{"compound": "HgAg2GeTeS3", "space_group": "Cm", "method": "r2SCAN+rVV10", "Ag root mean square displacement (1D RMSD) at 0 K [angstrom]": 0.057, "Hg root mean square displacement (1D RMSD) at 0 K [angstrom]": 0.049, "Ge root mean square displacement (1D RMSD) at 0 K [angstrom]": 0.043, "Te root mean square displacement (1D RMSD) at 0 K [angstrom]": 0.043, "S root mean square displacement (1D RMSD) at 0 K [angstrom]": 0.056}
{"compound": "nickel iridium germanide (NiIrGe)", "space_group": "Pnma", "method": "r2SCAN", "electric field gradient Vzz at Ir [×10²¹ V/m²]": 8.15, "EFG asymmetry (Ir)": 0.16}
{"compound": "Ti2CrPtN", "space_group": "P4/mmm", "method": "r2SCAN+SOC", "orbital contribution to the Cr magnetic moment with spins oriented along the c axis [Bohr magnetons]": 0.023}
{"compound": "Bi2Sr5OS", "space_group": "P4/mmm", "method": "HSE06+SOC", "S_undoped(600 K) with DOS scattering [μV K⁻¹]": 417, "S_undoped(900 K) with DOS scattering [μV K⁻¹]": 298}
{"compound": "Ti2Pr2O5S2", "space_group": "I4/mmm", "method": "HSE06", "intrinsic S at 900 K [μV K⁻¹]": 60}
{"compound": "intermetallic BaY2Mg9", "space_group": "R-3m", "method": "r2SCAN", "bulk modulus B [GPa]": 36}
{"compound": "zinc-blende Ge0.5Si0.5", "space_group": "F-43m", "system": "Mn at an interstitial site", "method": "HSE06", "(1+/2+) defect level above the top of the valence band [eV]": 0.37, "(1+/2+) defect level below the bottom of the conduction band [eV]": 0.73, "(0/1+) defect level above the top of the valence band [eV]": 0.96, "(0/1+) defect level below the bottom of the conduction band [eV]": 0.14}
{"compound": "BiPO4(10-10) on a CuAlS2(101) substrate", "method": "r2SCAN+rVV10", "work of interfacial separation [J/m2]": 0.94, "interface dipole [eV]": -1.14}
{"compound": "Y2MgCo9", "space_group": "R3m", "method": "r2SCAN", "Y 4d partial density of states at the Fermi level per eV per Y atom": 0.44, "Co 3d partial density of states at the Fermi level per eV per Co atom": 0.64}
{"compound": "intermetallic Sr3Au2Al4", "space_group": "C2/m", "method": "r2SCAN", "electric field gradient Vzz at Au [×10²¹ V/m²]": 38.0, "EFG asymmetry (Au)": 0.35, "magnitude of the Au quadrupole coupling constant [MHz]": 503, "highest zero-field quadrupole resonance frequency of the Au nuclei [MHz]": 256}
{"compound": "intermetallic CrIrPt", "space_group": "I4mm", "method": "r2SCAN+SOC", "magnetocrystalline anisotropy K [MJ/m³]": 3.12, "magnetic anisotropy energy (MAE) [meV per magnetic atom]": 0.82}
{"compound": "yttrium bismuth oxide (Y3BiO3)", "space_group": "C2/m", "system": "substitutional C on the Bi site, defect formation energy minimized over growth conditions", "method": "r2SCAN with HSE06 band edges", "remark": "further charges may be stable", "formation energy (EF = Eg/2) [eV]": 0.02}